{"formula": "amorphous SiO2 surface model (OH coverage = 4.1 nm⁻²)", "case": "gain peak (mostly the antisymmetric Si-O stretch of O bonded to two Si) in the infrared difference spectrum (after less before, reacting groups only, field normal to the surface, 20 cm-1 line width) of the step O-H* + SiMe3(OEt) → O-SiMe3* + EtOH, A_cell = 1.5 nm²", "xc": "r2SCAN+rVV10", "remark": "such values missed their lab check in r2SCAN+rVV10; one small patch, and a learned potential made the glass; the product may have lower forms", "harmonic wavenumber [cm-1]": 1064}
{"formula": "4H-silicon carbide", "sg": "P63mc", "case": "N in an interstitial position, 4H polytype, charge 0, Cs symmetry, local vibrational mode: the 3rd highest of 4", "xc": "RPBE at r2SCAN's lattice", "harmonic wavenumber [cm-1]": 1023}
{"formula": "hydroxylated α-Al2O3(0001), with 15.3 bridging OH per nm²", "case": "band of the O-H stretch of OH bonded to two Al (the lower in wavenumber of 2 such; 2 modes per cell) at the reacting site before the step O-H* + HfCl4 → O-HfCl3* + HCl, 1.4 nm² cell", "xc": "DFT-PBEsol", "remark": "such values missed their lab check in r2SCAN+rVV10", "harmonic wavenumber (intensity-weighted mean) [cm-1]": 3674}
{"formula": "beta-silicon nitride", "case": "complex formed by Si-site Mg and H in an interstitial position, charge 0, Cs symmetry, local vibrational mode: the 3rd highest of 3 found about its light atoms, mostly of atoms other than the defect's H, in a phonon gap", "xc": "RPBE at r2SCAN's lattice", "remark": "its lab check passed, but had no case like this; may lie within the host's longitudinal optical band", "harmonic wavenumber [cm-1]": 759}
{"formula": "bare silicon (001) surface with a 2×1 reconstruction", "case": "band of the wag of SiH2 bonded to C and Ge (mixed with the rock of CH3 bonded to Si; one mode per cell) at the reacting site after the step SiH3CH3(g) → SiH2CH3* + H* (at neighbouring atoms of two dimers in one row (bare Ge and bare Ge)), A_cell = 2.4 nm²", "xc": "DFT-PBEsol", "remark": "the product may have lower forms", "harmonic wavenumber [cm-1]": 635}
{"formula": "orthorhombic hafnium oxide", "sg": "Pca21", "case": "complex formed by Hf-site Al and H in an interstitial position, charge -2, C1 symmetry, local vibrational mode: the 2nd highest of 3", "xc": "DFT (r2SCAN)", "harmonic wavenumber [cm-1]": 1197, "harmonic wavenumber (96-site cell, one k-point) [cm-1]": 1203, "harmonic wavenumber (D in place of the defect's H) [cm-1]": 884}
{"formula": "m-zirconia", "case": "complex formed by Zr-site Si and Zr-site Ti, charge 0, C1 symmetry, local vibrational mode: the 3rd highest of 3", "xc": "PBEsol at r2SCAN's lattice", "remark": "its lab check passed, but had no case like this; the structure may be metastable in r2SCAN; may lie within the host's longitudinal optical band", "harmonic wavenumber [cm-1]": 818}
{"formula": "H-terminated Si0.5Ge0.5(100)-(2×1) (one H per dimer atom)", "case": "band of the Ge-H stretch of GeH bonded to Ge and two Si (one mode per cell) at the reacting site before the step Si-H* + Hf(NMe2)4 → Si-Hf(NMe2)3* + HNMe2, A_cell = 1.2 nm²", "xc": "r2SCAN+rVV10", "remark": "one random arrangement of the alloy", "harmonic wavenumber [cm-1]": 2067, "anharmonic wavenumber (Morse estimate) [cm-1]": 1986, "harmonic wavenumber with D in place of H [cm-1]": 1471}
{"formula": "zircon-type hafnium silicate", "case": "complex formed by O-site N and H in an interstitial position, charge +2, C1 symmetry, local vibrational mode: the 3rd highest of 4, an asymmetric O-N-Si stretch, in a phonon gap", "xc": "DFT (r2SCAN)", "remark": "its lab check passed, but had no case like this", "harmonic wavenumber [cm-1]": 832, "harmonic wavenumber (¹⁵N in place of ¹⁴N at the defect's N) [cm-1]": 817, "harmonic wavenumber (¹⁸O in place of ¹⁶O at an O 1.51 Å from the defect's N) [cm-1]": 822}
{"formula": "hydroxylated bixbyite In2O3(111), with 3.4 bridging OH per nm²", "case": "band of the antisymmetric Hf-Cl stretch of Cl bonded to Hf (mixed with the skeletal bend at In bonded to six O; antisymmetric In-O stretch of OH bonded to three In; the lower in wavenumber of 2 such; one mode per cell) at the reacting site after the step O-H* + HfCl4 → O-HfCl3* + HCl, 1.8 nm² cell", "xc": "rev-vdW-DF2", "remark": "such values missed their lab check in r2SCAN+rVV10; noisy force constants; the product may have lower forms; less sure, as it couples to atoms that were held", "harmonic wavenumber [cm-1]": 292}
{"formula": "germanium", "case": "substitutional C, at the measured lattice, charge 0, Td symmetry, local vibrational mode: the only one, 3-fold degenerate", "xc": "DFT-PBEsol", "harmonic wavenumber (64-site cell, one k-point) [cm-1]": 515}
{"formula": "gaseous W(NO)⁻", "case": "triplet, anion of: nitrosyltungsten", "xc": "ωB97X-D3(BJ)", "remark": "a ground state's spin is unsure", "harmonic wavenumber (mode 1 of 4 in ascending order) [cm-1]": 366, "harmonic wavenumber (mode 2 of 4 in ascending order) [cm-1]": 368, "harmonic wavenumber (mode 3 of 4 in ascending order) [cm-1]": 612, "harmonic wavenumber (mode 4 of 4 in ascending order) [cm-1]": 1515}